First-principles data

compound & space group & case & method & result \\
\hline
TiSi$_{3}$C$_{4}$ & Amm2, no. 38 & ε_[010] = +1.5%, uniaxial & r²SCAN & d$_{max}$ from Si to its first coordination shell 1.950 Å; mean transverse normal strain -0.378 % \\
nickel monosilicide & Pmmn, no. 59 & - & r²SCAN & d$_{max}$ from Si to its first coordination shell 2.646 Å \\